{"compound": "GeSi3", "space_group": "P-4m2", "system": "Nb on Si's site, an ordered alloy, on the 2g site with 2 Si + 2 Ge neighbours at a mean 2.38 Å, with the pure elements as reservoirs", "method": "HSE06 hybrid DFT", "remark": "a hybrid suits this metal reservoir poorly; not checked against measurements", "formation energy with the Fermi level at midgap [eV]": 3.04, "q minimizing the formation energy E_f(q) at EF = Eg/2 above the VBM [e]": 0.00, "defect formation energy of the +1 charge state for EF at the valence band edge [eV]": 2.67, "defect formation energy of the 0 charge state for EF at the valence band edge [eV]": 3.04, "defect formation energy of the -1 charge state for EF at the valence band edge [eV]": 3.61}
{"compound": "the gas-phase reaction Ag(iPr-amd) → Ag + iPr-amd", "system": "iPr-amd: N,N'-diisopropylacetamidinato", "method": "ωB97M-V//PBE0-D3(BJ)", "remark": "not checked against measurements", "bond dissociation enthalpy (BDE) at 298 K [kJ/mol]": 208.4, "G(products) − G(reactants) at 298 K and 1 bar [kJ/mol]": 169, "G(products) − G(reactants) at 500 K and 1 bar [kJ/mol]": 140, "G(products) − G(reactants) at 700 K and 1 bar [kJ/mol]": 112}
{"compound": "monoclinic Hf0.25Zr0.75O2, space group P21/c, with Ge substituted on 6.25% of the cation sublattice", "system": "σ = 0, single SQS configuration, Zr23Hf7Ge2O64", "method": "r2SCAN+rVV10", "effective coordination number (ECN) of Ge": 5.6, "average length of bonds to Ge [angstrom]": 1.922, "effective coordination number (ECN) of Zr": 6.5, "average length of bonds to Zr [angstrom]": 2.130, "effective coordination number (ECN) of Hf": 6.6, "average length of bonds to Hf [angstrom]": 2.124}
{"compound": "the gas-phase reaction Al(MeCp)I2 → AlHI2 + cyclo[C(CH2)CHCHCHCH]", "method": "ωB97M-V//PBE0-D3(BJ)", "remark": "this method missed its lab check on main-group barriers; a bond opens before this saddle, over an unknown barrier", "enthalpy barrier at 298 K for one step [kJ/mol]": 218.2}
{"compound": "gaseous CI4⁺", "system": "doublet, rearranged, cation of: tetraiodomethane", "method": "ωB97X-D3(BJ)", "vibrational zero-point energy [eV]": 0.169, "lowest harmonic vibrational frequency [cm⁻¹]": 79, "harmonic wavenumber of the highest-frequency mode [cm⁻¹]": 715}
{"compound": "solid Al2(C3H7S)6 (C3H7S has SMILES CC(C)[S-])", "system": "molecular crystal, space group P-1, 1 formula unit per primitive cell, an ordered model of a disordered crystal", "method": "rev-vdW-DF2", "average aluminum–sulfur bond length [angstrom]": 2.282, "intermolecular d_min(S···H) [angstrom]": 2.82, "intermolecular d_min(H···H) [angstrom]": 2.17, "intermolecular d_min(C···H) [angstrom]": 2.90}
{"compound": "O_i in the Mo(110)/a-SiO2/Mo(110) stack with 1.8 excess O per nm²", "system": "7.3 Å from the electrode's outer plane at interface 1, in the amorphous SiO2, 8.9×10¹³ per cm²", "method": "r2SCAN meta-GGA", "remark": "one site in one model; includes another atom's leaving its site; only metastable here; includes a wider rearrangement of the stack; a lone defect's would differ; only one void was searched; not checked against measurements", "E_f(EF,electrode) relative to molecular O2 [eV]": 0.02}
{"compound": "polar orthorhombic (Pca21) Hf0.5Zr0.5O2", "system": "(011) film at -1% biaxial strain, one quasi-random Hf16Zr16O64 cell, single domain, axis 1 the long one and 3 along the polarization as counted from fluorite", "method": "DFT-LDA", "remark": "not checked against measurements", "elastic constant C11 [GPa]": 444, "elastic constant C22 [GPa]": 423, "elastic constant C33 [GPa]": 396, "elastic constant C23 [GPa]": 145, "elastic constant C13 [GPa]": 145, "elastic constant C12 [GPa]": 186}
{"compound": "clean Mo(110)", "system": "reaction MoOCl4 → MoOCl3* + Cl* at a full inhibitor layer of acetic acid (bound by AcOH → C2H3O* + O* + ½ H2; 3.9 per nm²), less one molecule per cell,, 10 Pa gas pressure, 1.54 nm² cell", "method": "transition-state theory on r2SCAN+rVV10", "remark": "not checked against measurements; from a constrained structure, not a true saddle; with estimated vibrations", "log10 of the forward prefactor in s⁻¹ at 400 °C, with the adsorbed state as the initial state": 13.2, "log10 of the forward rate constant from the adsorbed state (s⁻¹) at 400 °C": 12.3}
{"compound": "gaseous RhCl2(OH)", "system": "name: dichloro(hydroxo)rhodium", "method": "binary-encounter-Bethe (BEB) theory on Hartree-Fock orbitals with an ωB97M-V threshold", "remark": "not checked against measurements; Hartree-Fock's electronic state may differ from DFT's; a ground state's spin is unsure", "100 eV total electron ionisation (EI) cross-section [Å²]": 11.9, "200 eV total electron ionisation (EI) cross-section [Å²]": 9.79, "500 eV total electron ionisation (EI) cross-section [Å²]": 5.92, "1000 eV total electron ionisation (EI) cross-section [Å²]": 3.63}
{"compound": "isolated Co adatom on the bare GaN(10-10) surface", "method": "GGA-PBEsol", "remark": "the same calculation in r2SCAN+rVV10 missed its lab check on metal adatoms; functionals disagree on its spin", "ΔE_ads from the free atom (negative = exothermic) [eV]": -3.177}
{"compound": "a-In–Ga–Zn–O with cation ratio In:Ga:Zn = 1:2:1", "system": "Ga atom (neighbours O at 1.78, 1.79 and 1.89 Å; nearest metal Zn at 2.73 Å; 1.83 Å from the defect) at an O vacancy holding one H (charge 0; as H on metal; the missing O was bonded to 1 In and 2 Ga; nearest metals In at 1.5 Å, Ga at 1.8 Å, Zn at 2.3 Å, Ga at 2.8 Å and Zn at 3.7 Å)", "method": "LAK on r2SCAN geometries", "remark": "a learned potential made the glass; this form is never the stable one in HSE06", "local s spin magnetization inside the PAW sphere [electrons]": 0.025, "np↑ − np↓ within the atomic PAW sphere [electrons]": 0.063, "nd↑ − nd↓ in the atom's PAW sphere [electrons]": 0.017}
{"compound": "Hf(NMe2)4 adsorbed on fluorinated monoclinic HfO2(-111), with 18.3 F per nm²", "system": "undissociated, 0.76 molecules/nm²", "method": "RPA+rSE@PBEsol//r2SCAN+rVV10", "remark": "not checked against measurements; the surface is metastable, as it has a lower form; a bond of the surface opens", "adsorption energy (negative if bound) [eV]": -2.59}
{"compound": "LuNi2Si2", "space_group": "I4/mmm, No. 139", "method": "TASK", "remark": "not checked against measurements", "AFS (sum of spin-up and spin-down) [Å⁻²]": 31.4, "average carrier speed at the Fermi level [×10⁵ m/s]": 5.75, "Fermi-level DOS per atom [states/(eV atom)]": 0.594}
{"compound": "a-In–Ga–Zn–O with cation ratio In:Ga:Zn = 4:1:1", "system": "H atom (of a hydroxyl; nearest O at 0.973 and 2.08 Å; its O has In at 2.07 Å (which has 6 O), In at 2.21 Å (4 O), In at 2.54 Å (7 O)) at interstitial H (charge -1; as a hydroxyl; nearest metals In at 2.4 Å, In at 2.5 Å, In at 2.8 Å, In at 2.9 Å and In at 2.9 Å)", "method": "LAK on r2SCAN geometries", "remark": "such values missed their lab check, which had only other elements; a learned potential made the glass; it may ionize in a larger cell; metals trap two of the electrons, and in HSE06 such forms are almost never as stable as charge +1; includes a lasting rearrangement of the glass", "quadrupolar coupling C_Q(²H) [MHz]": 0.272, "electric-field-gradient (EFG) asymmetry η": 0.07}
{"compound": "β-N4Si3", "system": "Si-site Cr, charge +1, spin 1/2, about Cs symmetry, nucleus: Si with 4 N at 1.72 to 1.76 Å, 3.11 Å from the atom with the most spin, mean of 2 alike", "method": "PBEsol on HSE06 geometries", "Voronoi spin population of the atom [electrons]": 0.004}
{"compound": "bixbyite In2O3", "space_group": "Ia-3, No. 206", "system": "In-site Ca, charge +1, spin 1, on the In site with 6 O at a mean 2.18 Å, about Ci symmetry, nucleus: O with 4 In at 2.12 to 2.25 Å, 2.73 Å from the atom with the most spin, mean of 2 alike", "method": "HSE06 hybrid DFT", "remark": "a lower, rearranged state exists", "Np↑ − Np↓ in the atom's PAW sphere [electrons]": 0.076}
{"compound": "HfO2 in the tetragonal P42/nmc phase with 25% tin substitution on the cation sublattice", "system": "σ = 0, single SQS configuration, Hf24Sn8O64", "method": "r2SCAN+rVV10", "remark": "not checked against measurements; the tetragonal cell is distorted, and is tetragonal only on average", "pseudocubic short-axis length [angstrom]": 5.051, "intermediate pseudocubic lattice constant [angstrom]": 5.070, "max(apc, bpc, cpc) [angstrom]": 5.280}
{"compound": "amorphous TiO2 with 4.1×10¹⁴ OH/cm²", "system": "tetrakis(dimethylamido)titanium adsorbed on a full inhibitor layer of acetic acid (bound by AcOH + OH* → C2H3O2* + H2O; 4.1 per nm²), less one molecule per cell,, 1.46 nm² supercell", "method": "r2SCAN+rVV10", "remark": "not checked against measurements; one patch of a glass that a learned potential made", "molecular E_ads, negative for exothermic adsorption [eV]": -0.82}
{"compound": "polar orthorhombic (Pca21) ZrO2 with Nb on 12.5% of the cation sites and N on 6.25% of the anion sites", "system": "stress-free, single Zr28Nb4O60N4 special quasirandom structure, collective polarization reversal through the nonpolar tetragonal intermediate", "method": "HSE06 on r2SCAN+rVV10 geometries", "remark": "the tetragonal structure is distorted", "calculated VBM–CBM gap (at the transition state) [eV]": 4.1}
{"compound": "polar orthorhombic (Pca21) HfO2 with Ba on 6.25% of the cation sites and Mo on 6.25% of the cation sites", "system": "stress-free, one quasi-random Hf28Ba2Mo2O64 cell", "method": "r2SCAN+rVV10", "average Z*_Born(Ba) [e]": 2.92, "average Z*_Born(Hf) [e]": 5.27, "average Z*_Born(Mo) [e]": 6.26, "average Z*_Born(O) [e]": -2.59}
{"compound": "FeOBr2 → FeBr2 + O (gas phase)", "method": "ωB97M-V//ωB97X-D3(BJ)", "remark": "not checked against measurements; unsure, as CCSD(T) disagrees", "bond dissociation energy at 0 K [eV]": 1.87}
{"compound": "tetragonal (P42/nmc) ZrO2 with Y on 12.5% of the cation sites and compensating vacancies on 3.12% of the O sites, with the dopants filling adjacent cation planes in turn, normal to the polar phase's b axis", "system": "stress-free, Zr28Y4O62 cell", "method": "r2SCAN meta-GGA", "remark": "the tetragonal cell is distorted, and is tetragonal only on average", "average high-frequency dielectric constant ε∞": 4.90}
{"compound": "gas-phase ion-pair formation e⁻ + IrMeF3 → IrMeF2⁺ + F⁻ + e⁻", "method": "r2SCAN-D4//ωB97X-D3(BJ)", "remark": "not checked against measurements; a ground state's spin is unsure", "thermochemical threshold Eth(0 K) [eV]": 9.50}
{"compound": "reaction Co(acac)* → Co(CH3C(O)CHC(CH2)O)* + H* on Si-terminated CoSi2(111)", "system": "acac: acetylacetonate", "method": "r2SCAN+rVV10//rev-vdW-DF2", "remark": "the same calculation in rev-vdW-DF2 missed its lab check", "Ea from the adsorbed reactant [eV]": 1.05}
{"compound": "the gas-phase dissociative ionization e⁻ + Sb(NMe2)3 → Sb(NMe2)2 + NMe2⁺ + 2 e⁻", "method": "B2GP-PLYP-D3(BJ)//ωB97X-D3(BJ)", "remark": "not checked against measurements; a ground state's spin is unsure; the ion is taken intact, though it has a lower isomer", "thermochemical threshold Eth(0 K) [eV]": 11.17}
{"compound": "otherwise H-passivated (110) surface of Ge", "system": "band of the S-H stretch of SH bonded to Ge (one mode per cell) at the reacting site after the step H2S(g) → SH* + H* (at two bonded surface atoms (bare Ge and bare Ge)), cell area 1.4 nm²", "method": "GGA-PBEsol", "remark": "not checked against measurements; the product may have lower forms", "IR intensity per cell from the dynamic dipole normal to the surface [km/mol]": 1.2}
{"compound": "PhSH adsorbed on amorphous SiO2 with 4.1 F per nm²", "system": "undissociated, 0.69 molecules/nm²", "method": "HSE06-D3//r2SCAN+rVV10", "remark": "not checked against measurements; one small patch, and a learned potential made the glass; the surface is metastable, as it has a lower form", "adsorption energy (negative if bound) [eV]": -0.81}
{"compound": "Mg/Ti co-doped rocksalt GaN with 4.17% Mg and 4.17% Ti on the cation sites", "system": "σ = 0, single SQS configuration, Ga44Mg2Ti2N48", "method": "DFT-LDA", "remark": "the same calculation in r2SCAN+rVV10 missed its lab check", "ΔE relative to wurtzite [meV per formula unit]": 756.4}
{"compound": "Si", "system": "Ge–vacancy pair, M_tot = 0 μ_B at q = 0, M_tot = 1 μ_B at q = -1, metastable state at q = -1", "method": "HISS", "remark": "the spin is unsure; this method missed its lab check", "(1−/0) thermodynamic transition level above the valence band edge [eV]": 0.88, "(1−/0) thermodynamic transition level below the conduction band edge [eV]": 0.54}
{"compound": "m-HfO2 (space group P21/c) with uncompensated oxygen vacancies at 3.12% of oxygen sites", "system": "unstrained Hf32O62 supercell", "method": "HSE06 hybrid DFT", "remark": "not checked against measurements", "mean static dielectric constant at fixed strain": 17.1, "average high-frequency dielectric constant ε∞": 4.62, "lowest eigenvalue of the clamped static dielectric tensor": 14.4, "intermediate principal clamped static permittivity ε^S": 17.6, "largest principal low-frequency dielectric constant, clamped (fixed strain)": 19.4}
{"compound": "amorphous InGaZnO4 (cooled at 3 K/ps)", "system": "O atom (bonded to 1 In, 1 Ga and 1 Zn; 3.40 Å from the defect) at an O vacancy holding one H (charge +1; as H on metal; the missing O was bonded to 1 Ga and 2 Zn; nearest metals Ga at 1.5 Å, Zn at 2.0 Å, Zn at 2.6 Å, Ga at 2.9 Å and Ga at 2.9 Å)", "method": "r2SCAN meta-GGA", "remark": "such values missed their lab check; a learned potential made the glass; includes a lasting rearrangement of the glass", "C_Q(¹⁷O) [MHz]": -4.78, "electric-field-gradient (EFG) asymmetry η": 0.75}